DFT results

[PBEsol] Al₈CaSrZr₂ in No. 8, neutral aluminum on the zirconium site (next to 12 Al, 1 Sr and 3 Zr), 36-atom supercell, elemental reference states: E_f = 2.00 eV